a-HfO₂ slab with 6.7 surface OH per nm², reaction [I]* + Hf(NMe2)4 → NMe2* + [I]Hf(NMe2)3 (Hf(NMe2)4 = tetrakis(dimethylamido)hafnium) at a full inhibitor layer of iodoethane (bound by EtI → C2H5* + I*; 1.7 per nm²), less one molecule per cell,, supercell area 1.19 nm², p_gas = 10 Pa by transition-state theory on rev-vdW-DF2//r2SCAN+rVV10 (remark: not checked against measurements; from a constrained structure, not a true saddle; one patch of a glass that a learned potential made; the constraint may raise the top; with estimated vibrations) => log10 of the rate constant of the reaction from the adsorbed state in s⁻¹ (250 °C) 2.5